Calculations on the (110) surface of La2AsSb (space group P4/mmm) (15.7 Å film) with r2SCAN yield a mean density of states in a window of roughly ±0.2 eV centred on EF of 0.058 states/eV per atom. With r2SCAN, we obtain for FeCo₁₁Ni₃Cu₃ (space group P31m, No. 157) (middle pair) a mean density of states in a window of roughly ±0.4 eV centred on EF of 0.767 states/eV per atom, a spin polarization near the Fermi level of -64.54 %, a net spin magnetization integrated over the cell of 48.29 μB, a max. atomic spin moment ms of 2.858 μB and an energy change ΔE on forming the pair from isolated defects of 0.007 eV.